First-principles data

With rev-vdW-DF2, we obtain for Al(C2H5)3 adsorbed on Al/Cu-terminated θ-CuAl2(101) (remark: some starts fell apart, so it may be short-lived) a ΔE_ZPE upon adsorption of 0.01 eV, a net charge of the adsorbed species by Bader analysis of -0.19 e, a ΔWF on adsorption, 1.41 nm² per adsorbate of -0.27 eV and a highest unscaled harmonic adsorbate frequency ω_max of 2997 cm^-1.